{"formula": "Sc2W2C3(1 1 0) surface", "sg": "C2/m, No. 12", "case": "9.1 Å thick film", "xc": "DFT-PBEsol", "work function φ [eV]": 2.94}
{"formula": "LuHCl", "case": "F atom occupying a H lattice site in a sheet, substitution level 1/8", "xc": "DFT-PBEsol", "remark": "doubtful", "work function φ [eV]": 3.40}
{"formula": "LaPdSb2", "case": "(100) film, about 9 Å thick, with Sn for the outermost Sb", "xc": "DFT-r2SCAN", "work function φ [eV]": 3.65}
{"formula": "Nb3V5", "sg": "Cmmm", "case": "(010) surface, 11.1 Å film", "xc": "DFT-HSE06", "work function φ [eV]": 4.88}
{"formula": "La5YIn6", "sg": "Immm", "case": "(001) surface, 8.2 Å film", "xc": "DFT-r2SCAN", "work function φ [eV]": 3.12}
{"formula": "AgPSe(1 0 0) surface", "sg": "Pnma, No. 62", "case": "12.3 Å thick film", "xc": "DFT (LDA)", "work function φ [eV]": 4.75}
{"formula": "La2Sc(10-10) surface", "sg": "R32, No. 155", "case": "3.6 Å thick film", "xc": "DFT-HSE06", "work function φ [eV]": 2.74}
{"formula": "Hf4RhCu(1 1 0) surface", "sg": "P4/mmm, No. 123", "case": "9.0 Å thick film", "xc": "r2SCAN+SOC", "work function φ [eV]": 3.99}
{"formula": "Y3Sb2Te", "case": "(10-10) film, ~11 Å slab cut parallel to the {211} planes of the cubic parent structure", "xc": "DFT-r2SCAN", "work function φ [eV]": 3.89}
{"formula": "Ni2AgAl3(11-20) surface", "sg": "P3m1, No. 156", "case": "4.2 Å thick film", "xc": "GAM", "work function φ [eV]": 4.31}
{"formula": "Co4ZnGa3(1 1 0) surface", "sg": "P4/mmm, No. 123", "case": "6.0 Å thick film", "xc": "DFT-r2SCAN", "remark": "doubtful", "work function φ [eV]": 4.57}
{"formula": "Au2AgZn4(0001) surface", "sg": "R-3m, No. 166", "case": "13.8 Å thick film", "xc": "GAM", "work function φ [eV]": 4.02}
{"formula": "ZrSeTe", "sg": "P21/m", "case": "sheet, 2 layers", "xc": "rVV10", "work function φ [eV]": 5.13}
{"formula": "Ru2CuAl3", "sg": "P4/mmm", "case": "(110) surface, 8.6 Å film", "xc": "SOGGA", "work function φ [eV]": 4.77}
{"formula": "In2TeMoO8(1 0 0) surface", "sg": "Cmmm, No. 65", "case": "10.1 Å thick film", "xc": "DFT-r2SCAN", "remark": "doubtful", "work function φ [eV]": 6.79}
{"formula": "Ag4Al3(1 1 0) surface", "sg": "C2/m, No. 12", "case": "8.3 Å thick film", "xc": "optB86b-vdW", "work function φ [eV]": 4.40}
{"formula": "ZrTaIr2(1 1 0) surface", "sg": "P4/mmm, No. 123", "case": "4.2 Å thick film", "xc": "r2SCAN+SOC", "work function φ [eV]": 4.10}
{"formula": "HfTiGe(0 0 1) surface", "sg": "I4/mmm, No. 139", "case": "22.1 Å thick film", "xc": "DFT-HSE06", "work function φ [eV]": 3.31}
{"formula": "CoPd", "sg": "P-6m2", "case": "(11-20) surface, 6.6 Å film", "xc": "DFT-PBEsol", "work function φ [eV]": 4.64}
{"formula": "CoNiCu3(11-20) surface", "sg": "R3m, No. 160", "case": "6.2 Å thick film", "xc": "DFT-HSE06", "work function φ [eV]": 4.20}
{"formula": "Y2Ge3(0 0 1) surface", "sg": "Immm, No. 71", "case": "4.2 Å thick film", "xc": "DFT-HSE06", "work function φ [eV]": 2.56}
{"formula": "LaAuZn2(0 0 1) surface", "sg": "Cmcm, No. 63", "case": "10.1 Å thick film", "xc": "r2SCAN+D3(BJ)-ATM", "work function φ [eV]": 3.93}
{"formula": "Mg2IrSi2", "sg": "P4/mbm", "case": "(100) surface, 15.5 Å film", "xc": "DFT-PBEsol", "work function φ [eV]": 4.16}
{"formula": "La5Ir2Zn5(1 0 0) surface", "sg": "C2/m, No. 12", "case": "5.7 Å thick film", "xc": "MS-PBEl", "work function φ [eV]": 2.48}
{"formula": "NbPd(1 0 1) surface", "sg": "P4/mmm, No. 123", "case": "13.8 Å thick film", "xc": "SCAN+rVV10", "work function φ [eV]": 4.79}
{"formula": "TiMo2", "case": "(110) film, ~11 Å thick, outermost Ti replaced by Al", "xc": "SOGGA", "work function φ [eV]": 4.47}
{"formula": "Cr2Rh2C", "case": "(10-11) film, about 9 Å thick (on the ordered crystal's own axes)", "xc": "DFT-PBEsol", "work function φ [eV]": 4.71}
{"formula": "Ni2Al5", "case": "(001) film, ~10 Å thick, outermost Al replaced by Ti", "xc": "HISS", "work function φ [eV]": 3.85}
{"formula": "AuAg", "sg": "P-3m1", "case": "(10-11) surface, 9.6 Å film", "xc": "DFT-r2SCAN", "work function φ [eV]": 4.74}
{"formula": "Ti2Pd2InBi(1 1 0) surface", "sg": "I-42d, No. 122", "case": "8.8 Å thick film", "xc": "DFT-r2SCAN", "work function φ [eV]": 4.04}
{"formula": "TaW5Mo6(0 0 1) surface", "sg": "Immm, No. 71", "case": "13.4 Å thick film", "xc": "DFT-HSE06", "work function φ [eV]": 4.73}
{"formula": "MgScZrIr(1 1 0) surface", "sg": "F-43m, No. 216", "case": "4.7 Å thick film", "xc": "DFT-HSE06", "remark": "doubtful: the k-mesh, or the interpolation on it, may be too coarse", "work function φ [eV]": 4.03}